Computed values

DFT-PBEsol gives Al2 Cu1 in P-3m1, no. 164 ((0001) plane strained biaxially by +2%) an ε$_{zz}$ (z normal to the (0001) plane) of -1.004 %.

DFT (LDA) predicts that Nb1 O6 Rb2 Sb1 in Fm-3m, no. 225 has an electron band mass of 0.33 m_e.

SevenNet-0 (machine-learned potential) gives Heusler MnNi$_2$Al (uniaxial strain ε = +1.5% along [001]) a strain energy of 0.136 meV per atom and a longitudinal stress in uniaxial tension (+) or compression (−) of 0.227 GPa.

DFT-PBE gives an ultrathin sheet of Mo1 S4 W1 a computed energy gap of 1.7 eV.